When Be10O7N2 (space group P3m1) is calculated with r2SCAN, the calculated least direct gap is 5.85 eV. When monoclinic ordered Ga1.2Al0.8O3 (space group C2/m) is calculated with HSE06, the calculated least direct gap is 4.43 eV.